Simulation summary

When the (101) surface of ScCuOS (space group P4/nmm) (13.2 Å film) is calculated with PBEsol, the specific surface energy is 0.51 J/m2. When triclinic ordered PtSe1.5S0.1Te0.4 (space group #1) is calculated with vdW-DF2, the near-Fermi-level density of states (DOS, window half-width ≈ 0.4 eV) is 0.290 states/eV per atom. We ran r2SCAN on rhombohedral As4 Bi1 La5(11-20) (space group #166) (film 8.7 angstroms in thickness) and found that its average nearest-neighbor distance ⟨d_NN⟩ is 2.975 Å, its film thickness measured between the outermost atomic centers is 7.290 Å and its smallest interatomic separation is 2.932 Å. We ran r2SCAN on Te substituting for As in B4PAsSb2 (space group R3m) (1 in 4) and found that its unit cell dimension a is 3.540 Å, its length of lattice vector c is 34.61 Å, its average distance from the impurity site to the 4 nearest atoms is 2.276 Å and its volume change per atom is 1.889 %. When monoclinic ordered Au4AgIn0.5Ga0.5 (space group #12) is calculated with GAM, the near-Fermi-level density of states (DOS, window half-width ≈ 0.4 eV) is 0.281 states/eV per atom. We ran LDA on a 2D sheet of monoclinic Pt3 S5 Te1 (space group #8) (1 monolayer) (remark: doubtful) and found that its E_vac − E_CBM is 4.36 eV. When a neutral He interstitial in hexagonal Ta3CrSe8 (tantalum chromium selenide) (space group #187) (supercell size: 36 atoms) is calculated with rVV10 (remark: not the ground state), the near-Fermi-level density of states (DOS, window half-width ≈ 0.4 eV) is 0.644 states/eV per atom, the spin polarisation near the Fermi level is 12.02 %, the total spin magnetic moment of the cell is 6.631 μ_B and the maximum local spin moment is 2.282 μ_B. We ran r2SCAN on tetragonal Ti8GaC4 (titanium gallium carbide) (space group #87) and found that its near-Fermi-level density of states (DOS, window half-width ≈ 0.4 eV) is 0.555 states/eV per atom. We ran LDA on cubic Mo-Cr compound MoCr(1 1 0) (space group #221) (film 10.5 angstroms in thickness) (remark: doubtful: it includes the strain energy of another functional's geometry) and found that its specific surface energy is 3.42 J/m2. We ran HSE06 on the (0 1 0) facet of orthorhombic LiSrAs (lithium strontium arsenide) (space group #62) (film 4.5 angstroms in thickness) and found that its calculated electronic band gap is 1.04 eV. We ran LDA on a 2D sheet of orthorhombic Mo1 S1 Te1 (space group #44) (1 monolayer) and found that its E_vac − E_CBM is 4.26 eV. We ran r2SCAN on a neutral Ga monovacancy (site 6 of 7) in monoclinic As3 Ga7 P3 Sb1 (space group #8) (supercell size: 42 atoms) and found that its average outward displacement of the defect's nearest neighbors is -0.202 Å and its greatest distance moved by any host atom is 0.232 Å. When cubic PtSi2 (platinum silicide) (space group #225) is calculated with PBEsol, the near-Fermi-level density of states (DOS, window half-width ≈ 0.4 eV) is 0.314 states/eV per atom. When tetragonal Sr-Ca compound Sr2Ca (space group #139) is calculated with r2SCAN, the atomic volume is 52.0 Å^3/atom. When rhombohedral K4MnBr6 (potassium manganese bromide) (space group #167) is calculated with PBE0, the calculated largest energy gap near the Fermi level is 5.161 eV, the calculated E_LUMO − E_HOMO is 5.161 eV and the maximum local spin moment is 4.576 μ_B. When triclinic Ag-Cu compound Ag4Cu5 (space group #2) is calculated with r2SCAN, the atomic volume is 14.2 Å^3/atom.